Q: What does DFT (PBEsol) give for tetragonal In2SbTe (P4/mmm, no. 123)?
A: The θD from elastic constants is 201.2 K.

Task: estimate the r2SCAN meta-GGA result for monoclinic intermetallic BaCaPdAg (C2, no. 5).
Answer: θD from elastic constants 180.2 K

Q: What does PET-OMat-S (machine-learned potential) give for monoclinic intermetallic Mn2FePtPd8 (Cm, no. 8)?
A: The θD from elastic constants is 311.7 K.

Q: What does r2SCAN meta-GGA give for monoclinic intermetallic BaSrIrAl (Cm, no. 8)?
A: The θD from elastic constants is 118.1 K.

Task: estimate the MACE-MPA-0 (machine-learned potential) result for BaSrCrNbO6 (F-43m) (remark: not the ground state).
Answer: θD from elastic constants 543.9 K

Task: estimate the r2SCAN meta-GGA result for tetragonal intermetallic Y2RhPd (I4/mmm, no. 139).
Answer: θD from elastic constants 263.6 K

Task: estimate the DFT (PBEsol) result for cubic intermetallic CrIrAl2 (Fm-3m, no. 225).
Answer: θD from elastic constants 438.7 K

Q: What does DFT-LDA give for monoclinic Zn2Ge2P3Sb (C2, no. 5)?
A: The θD from elastic constants is 375.1 K.

Q: What does DFT (PBEsol) give for monoclinic Y6Bi3TeSe2 (C2/m, no. 12)?
A: The θD from elastic constants is 249.7 K.

Q: What does DFT (PBEsol) give for triclinic intermetallic TiRhPtCu (P-1, no. 2)?
A: The θD from elastic constants is 408.2 K.

Task: estimate the DFT (PBEsol) result for rhombohedral Cs2K2CdP2 (cesium potassium cadmium phosphide) (R-3m, no. 166).
Answer: θD from elastic constants 143.9 K

Task: estimate the DFT (PBEsol) result for orthorhombic MgZr3Pt2PdAl2 (Amm2, no. 38).
Answer: θD from elastic constants 282.4 K